AsSbSe$_2$Te, 2D sheet
functional: HSE06
computed smallest direct gap: 1.383 eV

In2PAs (space group Pmn21), +0.75% shear strain between [010] and [001]
functional: r2SCAN
energy relative to the unstrained cell: 0.123 meV/atom
shear stress: 0.194 GPa

O$_8$TiZr$_3$ (space group Amm2)
functional: mBJ
remark: doubtful
electron effective mass: 3.53 electron masses

yttrium zirconate pyrochlore
functional: RPBE
computed band gap: 2.91 eV

In2Ga3As5 (space group R3m)
functional: optB88-vdW
remark: doubtful: it includes the strain energy of another functional's geometry
formation energy: -0.24 eV per atom

Ga5Sc3N8 (space group P3m1)
functional: r2SCAN+SOC
volume: 12.5 Å³ per atom

CdPbSeTe (space group R3m)
functional: HSE06
computed band gap: 0.59 eV

Bi$_4$GeSnTe$_8$, 2D sheet, uniaxial Δa/a$_0$ = +2%, with a the shortest lattice vector
functional: HSE06
ionization energy: 5.25 eV

Hf$_3$N$_4$Zr (space group Pm$\bar{3}$m)
functional: r2SCAN
formation energy: -1.98 eV per atom

CdHgZnTe3 (space group P3m1), -2.4% biaxial strain in the (0001) plane
functional: PBEsol
strain normal to the (0001) plane: 1.881 %

CdTe$_2$Zn (space group P3m1), (0001) biaxial strain, ε = +2%
functional: HSE06@PBE
computed band gap: 1.42 eV

TaNbMoP₃ (space group P3m1)
functional: PET-OMat-S (machine-learned potential)
shear modulus (Hill average): 124.3 GPa
Young's modulus (Hill average): 307.6 GPa
elastic constant C11: 284.5 GPa
elastic constant C12: 111.2 GPa
elastic constant C13: 141.1 GPa
elastic constant C33: 450.8 GPa

Sn4S4Te3Se, sheet, +2% biaxial strain in its plane
functional: PBEsol
remark: doubtful
work function: 5.67 eV

Au$_2$In (space group P6$_3$/mmc), at p = 10 GPa
functional: r2SCAN
volume: 17.8 Å³ per atom

Co$_2$F$_3$O$_9$V$_4$ (space group C2)
functional: PBE+U
magnetic moment: 0.50 μB per atom

In$_2$O$_7$Sn$_2$ (space group C2/m), at p = 6 GPa
functional: PBEsol
electron effective mass: 0.20 electron masses